Simulation summary

Si(110) covered with hydrogen except at the reacting site, band of the bend of SiH bonded to three Si (6 modes per cell) at the reacting site before the step Cl* + H* → HCl(g) (at two bonded surface atoms (Si-Cl and Si-H)), slab model with a cell area of 1.3 nm² | rev-vdW-DF2 | harmonic vibrational frequency (intensity-weighted average): 606 cm^-1